{"compound": "wurtzite ZnO with uncompensated vacancies on 2.08% of the O sites", "system": "stress-free, Zn48O47 cell, single domain", "method": "r2SCAN+rVV10", "remark": "not checked against measurements", "piezoelectric coefficient e33 [C/m²]": 1.27, "piezoelectric coefficient e31 [C/m²]": -0.64, "piezoelectric coefficient e15 [C/m²]": -0.49, "effective e31 of a clamped film [C/m²]": -1.29}
{"compound": "the gas-phase reaction V(vinyl)Cl3 → VCl3 + vinyl", "method": "r2SCAN-D4//PBE0-D3(BJ)", "remark": "not checked against measurements", "bond dissociation energy at 298 K (as an enthalpy) [kJ/mol]": 220.7}
{"compound": "hafnon (HfSiO4)", "system": "vacancy on the O sublattice (V_O), charge -1, spin 1/2, about Cs symmetry, nucleus: O with 1 Si at 1.63 Å and 2 Hf at 2.11 to 2.22 Å, 2.22 Å from the atom with the most spin", "method": "HSE", "remark": "this charge is never the stable one", "¹⁷O A-tensor eigenvalue of smallest magnitude [MHz]": -8.46, "intermediate-magnitude principal value of the ¹⁷O hyperfine tensor [MHz]": -8.48, "¹⁷O principal hyperfine coupling constant (largest in magnitude) [MHz]": -15.7, "core contribution to the ¹⁷O Fermi contact term [MHz]": -0.01}
{"compound": "a-InGaO (In:Ga = 1:2)", "system": "In atom (bonded to 6 O; to 5 O without the defect; 3.79 Å from the defect) at interstitial H (charge -1; as H on metal; nearest metals Ga at 1.5 Å, Ga at 2.2 Å, Ga at 2.8 Å, Ga at 3.1 Å and Ga at 3.7 Å)", "method": "HSE06 on r2SCAN geometries", "remark": "such values missed their lab check, which had only other elements; a learned potential made the glass; usually not the lowest form at this charge; includes a lasting rearrangement of the glass", "¹¹⁵In NQCC (C_Q) [MHz]": -236}
{"compound": "otherwise hydrogen-terminated Si(110) surface", "system": "loss peak (mostly the Si-H stretch of SiH bonded to three Si) in the infrared difference spectrum (after less before, reacting groups only, field normal to the surface, 20 cm-1 line width) of the step GeH3* → GeH* + H2(g) (at two bonded surface atoms (Si-GeH3 and Si-H)), 1.3 nm² supercell", "method": "r2SCAN+rVV10", "remark": "the product may have lower forms", "harmonic frequency ω [cm-1]": 2156}
{"compound": "wurtzite Al0.83Sc0.17N with Ga on 50% of the cation sites", "system": "stress-free, one quasi-random Ga24Al16Sc8N48 cell, uniform polarization reversal through the layered hexagonal structure", "method": "r²SCAN", "remark": "the same calculation in r2SCAN+rVV10 missed its lab check; real films switch at far lower fields", "intrinsic switching field from the maximum slope of the energy path, forward [MV/cm]": 31.3, "homogeneous-switching coercive field from the path's steepest slope, backward [MV/cm]": 30.9}
{"compound": "gas-phase ligand-exchange reaction MoI4 + AlCl3 → MoClI3 + AlCl2I", "method": "PBE0-D3(BJ)//ωB97X-D3(BJ)", "remark": "not checked against measurements", "enthalpy change from reactants to products at 298 K [kJ/mol]": 19.0}
{"compound": "zincblende SiC", "system": "Te atom occupying a C lattice site (Te_C), charge state +1, 1 unpaired electron, free-carrier scattering neglected", "method": "PBEsol (partly with r2SCAN force constants) + T-matrix and Boltzmann transport", "remark": "the same calculation in r2SCAN missed its lab check on dopants that give free carriers; the defect's scattering is probably a little low; leaves out scattering by the defect's spin or reorientation; may not be converged in the phonon mesh; rough, as it's largely extrapolated to long waves", "lattice part of the thermal conductivity at 300 K with 1 × 10²¹ defects per cm³ [W m-1 K-1]": 50.1}
{"compound": "α-quartz SiO2", "system": "P atom occupying an O lattice site (P_O), lowest formation energy configuration for each q", "method": "r²SCAN", "remark": "not checked against measurements", "minimum principal component of the elastic dipole tensor, charge state -1, Fermi level at the valence band maximum (positive for expansion) [eV]": 2.5, "elastic dipole tensor, middle principal component, q = -1, EF at VBM, positive if the defect expands the lattice [eV]": 5.5, "elastic dipole tensor, max. principal value (q = -1, EF at VBM, > 0 for expansion) [eV]": 12.5}
{"compound": "Zn at the (11-23)[1-100] symmetric tilt grain boundary in hcp Ru", "system": "one solute atom per 0.83 nm²", "method": "r²SCAN", "remark": "this method missed its lab check", "lowest segregation energy, referenced to a substitutional site in bulk Ru (negative values favour segregation) [eV]": -0.92}
{"compound": "amorphous In-Ga-Zn oxide (In:Ga:Zn = 1:1:4)", "system": "O atom (of a hydroxyl; neighbours Ga at 1.94 Å (which has 5 O), Zn at 2.03 Å (4 O); H at 0.968 Å; 0.97 Å from the defect) at interstitial H (charge +1; as a hydroxyl; nearest metals Ga at 2.5 Å, Zn at 2.5 Å, Zn at 2.6 Å, Zn at 2.7 Å and In at 2.8 Å)", "method": "r2SCAN ΔSCF", "remark": "a learned potential made the glass; without the cell's charged background, about 0.2 eV higher per unit of positive charge", "O 1s core-level binding energy shift relative to the O average in the defect-free film [eV]": 1.76}
{"compound": "the transition state of the gas-phase silylation RhCp(CO)2 + SiH4 → Rh(SiH3)(CO)2 + CpH", "system": "singlet path, step 2 of 2", "method": "ωB97X-D3(BJ)", "scissile Rh–C bond distance [Å]": 2.32, "Rh–C Mayer BO (bond cleaved in the reaction)": 1.01, "scissile H–Si bond distance [Å]": 3.22, "H–Si Mayer BO (bond cleaved in the reaction)": 0.00, "d(Rh–Si) for the bond formed by the reaction [Å]": 2.37, "Rh-Si Mayer bond order (bond formed by the reaction)": 0.82}
{"compound": "AbA BcB-stacked MoSe2 bilayer at 0° twist", "system": "under 4 GPa of vertical compressive stress, atomic planes lettered upward, capitals mark anions", "method": "rev-vdW-DF2", "remark": "not checked against measurements; sensitive to the choice of valence shells", "interlayer spacing d (between the facing atomic planes) [Å]": 2.817}
{"compound": "alpha-Al2O3", "system": "C-C pair (C_Al–C_Al), charge +2, Ci symmetry, local vibrational mode: the 4th highest of 6, shared by the defect's C and C", "method": "r²SCAN", "fraction of the mode's kinetic energy on the other of the two defect C atoms": 0.38, "mode kinetic energy fraction on one of the two defect C atoms": 0.37, "mode kinetic energy fraction on O at 1.31 Å from the defect C atom (higher value of 2 such neighbors)": 0.06, "fraction of the mode's kinetic energy on an O atom 1.31 Å from the defect's C (smaller fraction of 2 such atoms)": 0.06, "mode kinetic energy fraction on O at 1.32 Å from the defect C atom (higher value of 2 such neighbors)": 0.04, "fraction of the mode's kinetic energy on an O atom 1.32 Å from the defect's C (smaller fraction of 2 such atoms)": 0.04}
{"compound": "amorphous InGaZnO_x (In/Ga/Zn molar ratio 2/1/3)", "system": "O atom (bonded to 2 In and 2 Zn; 2.80 Å from the defect) at interstitial H (charge -1; as H on metal; nearest metals Zn at 1.7 Å, In at 2.0 Å, Zn at 3.0 Å, In at 3.0 Å and Zn at 3.5 Å)", "method": "r²SCAN", "remark": "such values missed their lab check; a learned potential made the glass; usually not the lowest form at this charge", "¹⁷O C_Q [MHz]": 3.12, "quadrupolar asymmetry parameter ηQ": 0.33}
{"compound": "polar orthorhombic ZrO2 (space group 29) with cation-site Sr at 6.25% and compensating O vacancies on 3.12% of the O sublattice", "system": "zero stress, one Zr30Sr2O62 special quasirandom structure (SQS)", "method": "r2SCAN+rVV10", "average clamped static dielectric constant": 25.5, "clamped static relative permittivity along a (long axis)": 22.2, "ε22(0), electronic plus ionic, at fixed strain": 25.6, "static relative permittivity εr along the polar c-axis at constant strain": 28.8}
{"compound": "InGaZnO4 in a low-density amorphous state at 4.75 g/cm³", "system": "O atom (bonded to 2 Ga and 2 Zn; to 2 Ga and 1 Zn without the defect; 3.43 Å from the defect) at interstitial H (charge -1; as a hydroxyl; nearest metals Ga at 2.4 Å, Zn at 2.5 Å, In at 2.5 Å, Zn at 3.0 Å and In at 3.0 Å)", "method": "r²SCAN", "remark": "such values missed their lab check; a learned potential made the glass; it may ionize in a larger cell; metals trap two of the electrons, and in HSE06 such forms are almost never as stable as charge +1", "¹⁷O C_Q [MHz]": -2.72, "quadrupolar asymmetry parameter ηQ": 0.89}
{"compound": "clean Mo(110)", "system": "full inhibitor layer of (dimethylamino)dimethyl(octyl)silane (bound by SiMe2(nOct)(NMe2) → SiC12H28N* + ½ H2), inhibitor coverage 2.6 nm⁻² (molecules), 1.54 nm² cell", "method": "r2SCAN+rVV10", "largest pinhole diameter after desorption of the least strongly bound molecule [Å]": 1.0, "θ_vdW": 1, "largest pinhole diameter [Å]": 0.0, "average layer height above the surface, taken at the molecules' uppermost atoms [Å]": 10.4}
{"compound": "Al(CH3)2 + ScI3 → Al(CH3)2I + ScI2 reaction with all species adsorbed on Al/Sc-terminated Al3Sc(111)", "method": "rev-vdW-DF2", "remark": "this method missed its lab check; the saddle is only one stage's, and another may be higher; the barrier may be too low, as DFT didn't follow the whole path; DFT didn't follow the whole path; the top lies below the separated reactants or products", "barrier height from the separately adsorbed reactants [eV]": 0.52}
{"compound": "amorphous InGaZnO_x (In/Ga/Zn molar ratio 2/1/1)", "system": "In atom (bonded to 5 O; to 6 O without the defect; 3.52 Å from the defect) at an O vacancy holding one H (charge +1; as H on metal; the missing O was bonded to 1 In and 2 Ga; nearest metals In at 1.9 Å, Ga at 2.4 Å, Ga at 2.7 Å, Zn at 3.2 Å and Zn at 3.3 Å)", "method": "LAK on r2SCAN geometries", "remark": "such values missed their lab check, which had only other elements; a learned potential made the glass", "¹¹⁵In NQCC (C_Q) [MHz]": -202}
{"compound": "amorphous HfO2 with 6.7×10¹⁴ OH/cm²", "system": "reaction O-H* + HfCp(NMe2)3 → O-Hf(C5H5)(NMe2)2* + HNMe2 (HfCp(NMe2)3 = (cyclopentadienyl)tris(dimethylamido)hafnium) at a full inhibitor layer of aniline (bound by aniline + OH* → C6H6N* + H2O; 4.2 per nm²), less one molecule per cell,, 1.19 nm² supercell, gas pressure 10 Pa", "method": "transition-state theory on optB88-vdW//r2SCAN+rVV10", "remark": "not checked against measurements; a surface atom is drawn up, over an unknown barrier; an unconfirmed saddle; one patch of a glass that a learned potential made; with estimated vibrations", "Arrhenius activation energy for reaction from the adsorbed state (250 °C) [eV]": 1.35, "common logarithm of the forward reaction rate coefficient (per second, from the adsorbed state) at 250 °C": -2.7, "log10 of the backward rate constant (s⁻¹) at 250 °C": 12.0, "log10 of the reactive sticking probability at 250 °C": -12.7}
{"compound": "an O vacancy with added N near the interface of amorphous SiO2 on amorphous InGaZnO4 (model 2)", "system": "1.7 Å into the amorphous SiO2 from interface 1", "method": "HISS", "remark": "one site in one model; shallow levels aren't counted", "stable charge state at the a-InGaZnO4 VBM [e]": 2, "stable charge q with the Fermi energy at the amorphous InGaZnO4 conduction-band edge [e]": -1}
{"compound": "W at the Σ11 (113)[1-10] symmetric tilt grain boundary in fcc Ir", "system": "substituting for Ir, 2.72 solute atoms per nm²", "method": "r2SCAN + Landauer transport", "remark": "this method missed its lab check on pure metals' clean boundaries; may not be converged", "added area-specific resistance vs. the undoped boundary [fΩ m²]": 0.131, "RA [fΩ m²]": 0.415, "mean electron reflectivity [%]": 45.8, "Landauer conductance per unit area [×10¹⁵ S/m²]": 1.104}
{"compound": "an extra Ni atom in amorphous SiO2", "system": "mean over cells' lowest sites", "method": "HSE06 on r2SCAN geometries", "remark": "not checked against measurements; a learned potential made the glass", "(+/2+) defect level above the top of the valence band [eV]": 2.26, "(0/+) defect level above the top of the valence band [eV]": 5.16, "(-/0) defect level above the top of the valence band [eV]": 5.40}